Computed values

GaAl2Sb3 in Cc, C on Sb's site, site 4a at 0.12 0.25 0.88, in the growth that favours it most; r2SCAN+rVV10 with HSE06 band edges; formation energy E_f of the defect with charge 0 for a Fermi level at the top of the valence band: 2.25 eV; formation energy E_f of the defect with charge -1 for a Fermi level at the top of the valence band: 2.27 eV
ScAgP2Se6 in P-31c, trigonal, silver vacancy; r2SCAN+rVV10 with HSE06 band edges (remark: From another starting structure this defect rearranged the whole cell, so a lower form exists, its energies are upper limits, and its levels may be wrong); (0/-1) defect level above the top of the valence band: 0.13 eV; (0/-1) defect level below the bottom of the conduction band: 2.26 eV
wurtzite aluminum nitride in P63mc, hexagonal, defect pair of an oxygen-for-nitrogen substitution and a scandium-for-aluminum substitution; r²SCAN; binding energy of the complex for O_N^+1 + Sc_Al^0 -> (O_N–Sc_Al)^+1 (energy cost of separating the pair): 0.35 eV; binding energy of the complex for O_N^0 + Sc_Al^0 -> (O_N–Sc_Al)^0 (energy cost of separating the pair): 0.84 eV; binding energy of the complex for O_N^-1 + Sc_Al^0 -> (O_N–Sc_Al)^-1 (energy cost of separating the pair): 0.65 eV
RhY2Si2 in C2/m, monoclinic, isolated Mg solute atom; r²SCAN (remark: it replaces Si; with a chemical potential of -1.41 eV for the replaced atom); ΔH_sol (elemental solute reference): 0.49 eV
Sr2BaF6 in I4/mmm, tetragonal, fluorine self-interstitial, at the allowed chemical potentials that minimize its formation energy; r2SCAN with HSE06 band edges (remark: further charges may be stable); defect formation energy E^f for a mid-gap Fermi level: -1.44 eV
Sr5Si3 in I4/mcm, (112) surface, ending in half a plane of Sr over Sr; r²SCAN; surface energy σ: 0.6 J/m2
La2O3 in P-3m1, Br migration by the interstitial mechanism, hexagonal, charge -1; HSE06; migration barrier in the (0 0 1) plane: 0.93 eV
defect chalcopyrite Al2HgSe4 in I-4, tetragonal, aluminum vacancy, 2b lattice site, (x, y, z) = (0, 0, 0.5), growth limit where this defect forms most easily; r2SCAN with HSE06 band edges (remark: further charges may be stable); defect formation energy E^f for a mid-gap Fermi level: 2.49 eV
(110)-oriented Sn2Mg3O7 surface in Cmc21, orthorhombic, O termination above Mg and O, from the bulk band edges; HSE06; E_vac − E_CBM: 3.6 eV
zinc-blende ZnS in F-43m, As on S's site; DD-RSH-CAM; PL FWHM (300 K, electron capture, initial charge 0): 0.43 eV
(001)-oriented Sc4AsS2 surface in Cmcm, orthorhombic, ScAs termination above Sc; r²SCAN; work function Φ: 3.0 eV
silver hexafluorotitanate in P42/mnm, tetragonal, fluorine vacancy, Wyckoff 4f, x = 0.25, y = 0.25, z = 0, most favourable chemical potentials for this defect; r2SCAN with HSE06 band edges; defect formation energy E^f for a mid-gap Fermi level: 1.46 eV